Simulation summary

According to r2SCAN+rVV10 with HSE06 band edges, an O atom occupying a Sb lattice site (O_Sb) in SnMgSb₂ (space group I4̄2d, #122) has a number of unpaired electrons in the +1 charge state of 0.00, a number of unpaired electrons in the 0 charge state of 1 and a number of unpaired electrons in the -1 charge state of 0.00.
At the r2SCAN with HSE06 band edges level, a Be monovacancy (V_Be) in BeZn₄S₅ (space group I4̄m2, #119) shows a number of unpaired electrons in the +2 charge state of 0.00, a number of unpaired electrons in the -1 charge state of 1 and a number of unpaired electrons in the -2 charge state of 0.00.